DFT results

Q: What does MACE-MPA-0 (machine-learned potential) give for AuRuNb (Cmcm)?
A: The frequency of the lowest Γ-point optical mode (negative values denote imaginary frequencies) is 53.53 1/cm.

Q: What does DFT-PBEsol give for CuNi8 (I4/mmm)?
A: The frequency of the lowest Γ-point optical mode (negative values denote imaginary frequencies) is 180.2 1/cm.

Q: What does EAM (force field) give for Cu4PtCo (P-3m1)?
A: The frequency of the lowest Γ-point optical mode (negative values denote imaginary frequencies) is 41.16 1/cm.

Task: estimate the PET-OMat-S (machine-learned potential) result for Zn5Pd2Ir (I4/mmm).
Answer: frequency of the lowest Γ-point optical mode (negative values denote imaginary frequencies) 81.86 1/cm

Q: What does DFT-PBEsol give for CaZrO3 (R-3)?
A: The frequency of the lowest Γ-point optical mode (negative values denote imaginary frequencies) is 159.4 1/cm.

Task: estimate the SevenNet-0 (machine-learned potential) result for ordered Ga0.75Al0.25As0.75Sb0.25 (R3m).
Answer: frequency of the lowest Γ-point optical mode (negative values denote imaginary frequencies) 40.69 1/cm

Q: What does PET-OMat-S (machine-learned potential) give for Ti2TaFe (P4/mmm)?
A: The frequency of the lowest Γ-point optical mode (negative values denote imaginary frequencies) is 137.1 1/cm.

Task: estimate the PET-MAD-S 1.6+D3(BJ) (machine-learned potential) result for ordered Cd0.6Zn0.4S0.4Te0.6 (R3m).
Answer: frequency of the lowest Γ-point optical mode (negative values denote imaginary frequencies) 15.35 1/cm

Q: What does PET-OMat-S (machine-learned potential) give for NiPdFe (I4mm)?
A: The frequency of the lowest Γ-point optical mode (negative values denote imaginary frequencies) is 132.5 1/cm.

Q: What does DFT-PBEsol give for ZrHfCS (R3m)?
A: The frequency of the lowest Γ-point optical mode (negative values denote imaginary frequencies) is 164.7 1/cm.

Q: What does SevenNet-l3i5 (machine-learned potential) give for CuPtSc (I4mm)?
A: The frequency of the lowest Γ-point optical mode (negative values denote imaginary frequencies) is 102.6 1/cm.

Task: estimate the PET-MAD-S 1.6 (machine-learned potential) result for Zr2MgN (R3m).
Answer: frequency of the lowest Γ-point optical mode (negative values denote imaginary frequencies) 118.1 1/cm

Task: estimate the DFT-PBEsol result for Cu3Ir (P4/nmm).
Answer: frequency of the lowest Γ-point optical mode (negative values denote imaginary frequencies) 66.51 1/cm

Q: What does MACE-MPA-0 (machine-learned potential) give for ordered Sc0.2In0.6Ga0.2N (Imm2)?
A: The frequency of the lowest Γ-point optical mode (negative values denote imaginary frequencies) is 72.26 1/cm.

Q: What does DFT-PBEsol give for Mo3Ag (Cmmm)?
A: The frequency of the lowest Γ-point optical mode (negative values denote imaginary frequencies) is 23.31 1/cm.

Task: estimate the PET-OMat-S (machine-learned potential) result for RhIr2Fe (I-4m2).
Answer: frequency of the lowest Γ-point optical mode (negative values denote imaginary frequencies) 134.2 1/cm

Q: What does PET-OMat-S (machine-learned potential) give for Sn4AgAuNi2 (C2/m)?
A: The frequency of the lowest Γ-point optical mode (negative values denote imaginary frequencies) is 50.98 1/cm.

Q: What does PET-OMat-S (machine-learned potential) give for Fe2CoPt2Ni (P4mm)?
A: The frequency of the lowest Γ-point optical mode (negative values denote imaginary frequencies) is 65.31 1/cm.

Task: estimate the PET-MAD-S 1.6 (machine-learned potential) result for Ga2CuAsTe2 (I-4m2).
Answer: frequency of the lowest Γ-point optical mode (negative values denote imaginary frequencies) 58.47 1/cm

Task: estimate the DFT-PBEsol result for HgSbAs (P3m1).
Answer: frequency of the lowest Γ-point optical mode (negative values denote imaginary frequencies) 70.80 1/cm

Task: estimate the MACE-MPA-0 (machine-learned potential) result for SnRh6Mg5 (Cmmm).
Answer: frequency of the lowest Γ-point optical mode (negative values denote imaginary frequencies) 84.04 1/cm

Q: What does DFT-PBEsol give for MgCdHgS3 (Imm2)?
A: The frequency of the lowest Γ-point optical mode (negative values denote imaginary frequencies) is 34.74 1/cm.

Task: estimate the SevenNet-l3i5 (machine-learned potential) result for AuZnGe (F-43m).
Answer: frequency of the lowest Γ-point optical mode (negative values denote imaginary frequencies) 98.58 1/cm

Q: What does DFT-PBEsol give for IrTiGe (P-6m2)?
A: The frequency of the lowest Γ-point optical mode (negative values denote imaginary frequencies) is 108.0 1/cm.

Q: What does PET-OMat-S (machine-learned potential) give for Ag2SrTe2 (P-3m1)?
A: The frequency of the lowest Γ-point optical mode (negative values denote imaginary frequencies) is 30.94 1/cm.

Q: What does DFT-r2SCAN give for InCuGd (P-62m) (remark: doubtful: it relaxed to a cell whose proportions differ from the given one's by over 8%)?
A: The frequency of the lowest Γ-point optical mode (negative values denote imaginary frequencies) is 82.00 1/cm.

Q: What does MACE-MPA-0 (machine-learned potential) give for SnAg5Sc6 (Immm)?
A: The frequency of the lowest Γ-point optical mode (negative values denote imaginary frequencies) is 35.49 1/cm.

Q: What does MACE-MPA-0 (machine-learned potential) give for Co7Ti5 (P-3m1)?
A: The frequency of the lowest Γ-point optical mode (negative values denote imaginary frequencies) is 73.44 1/cm.

Task: estimate the PET-MAD-S 1.6 (machine-learned potential) result for BaPdAg2In4 (R-3m).
Answer: frequency of the lowest Γ-point optical mode (negative values denote imaginary frequencies) 41.71 1/cm

Q: What does PET-OMAD-S (machine-learned potential) give for BaPd2InGe (P4/nmm)?
A: The frequency of the lowest Γ-point optical mode (negative values denote imaginary frequencies) is 32.29 1/cm.

Task: estimate the DFT-PBEsol result for Zr3Se4 (C2/m).
Answer: frequency of the lowest Γ-point optical mode (negative values denote imaginary frequencies) 83.25 1/cm

Task: estimate the DFT-PBEsol result for SnWF5 (C2/c).
Answer: frequency of the lowest Γ-point optical mode (negative values denote imaginary frequencies) -93.36 1/cm